| crystal | space group | theory | average DOS within approximately ±0.2 eV of the Fermi level [states/eV per atom] | average electron speed at the Fermi level [10⁵ m/s] |
|---|---|---|---|---|
| NiLi | Pm-3m | GGA-PBEsol | 0.817 | 3.577 |